Crystal	Space group	Case	Method	Remark	Result
InPO4	#82	(100) facet, film 5.2 angstroms in thickness	PBEsol	-	CBM depth below vacuum 5.13 eV
BaCaBiBr	R-3m	neutral Br vacancy, 32-atom cell	HSE06	-	calculated widest gap in the density of states around EF 1.913 eV; calculated HOMO-LUMO energy gap ΔEHL 0.000 eV
InGa5TeSe3S2	#8	-	HSE06+D3(BJ)	doubtful: it includes the strain energy of another functional's geometry	ΔE_mix vs. Cm InGa5TeSe5 and Cm InGa5TeS5 1.275 meV/atom
Pd5Al2	#2	neutral Pd-on-Al antisite (Pd_{Al}), 28-site supercell	LDA	-	density of states N(E) averaged over approximately EF ± 0.4 eV 0.464 states/eV per atom
WGe2	#62	(001) facet, film 17.1 angstroms in thickness	PBEsol	-	density of states N(E) averaged over approximately EF ± 0.2 eV 0.296 states/eV per atom
CsRbH2	#123	K-on-Cs substitution (K_{Cs}), sublattice concentration 1/8	r2SCAN	-	a 3.680 Å; cell length c 7.358 Å; average distance from the dopant site to its 8 nearest neighbors 3.132 Å; ΔV/V (per-atom volumes) -1.908 %
CsCl2	#139	Sr-on-Cs substitution (Sr_{Cs}), sublattice concentration 1/10	r2SCAN	doubtful: the cell's symmetry or starting geometry may have kept it from a lower structure	energy of substitution -2.58 eV
Pt2Pd8Bi	P-1	-	MS-PBEl	-	density of states N(E) averaged over approximately EF ± 0.4 eV 1.219 states/eV per atom